Compound	System	Method	Remark	Result
an O vacancy with added N near the interface of amorphous SiO2 on β-Ga2O3(-201)	1.0 Å into the β-Ga2O3 from interface 1	HSE	one site in one model; the passivant doesn't stay bonded at the defect; includes a wider rearrangement of the stack; this method missed its lab check	(+5/+4) charge transition level above the VBM of β-Ga$_2$O$_3$ 1.20 eV; (+4/-1) charge transition level above the VBM of β-Ga$_2$O$_3$ 1.88 eV
an O vacancy near the interface of amorphous Al2O3 on β-Ga2O3(-201)	6.0 Å into the β-Ga2O3 from interface 1, at a site bonded to 4 Ga	TASK	one site in one model; a metastable level in HSE06; the same calculation in HSE06 missed its lab check	(+2/+1) charge transition level above the VBM of β-Ga$_2$O$_3$ 2.77 eV; (+1/0) charge transition level above the VBM of β-Ga$_2$O$_3$ 2.16 eV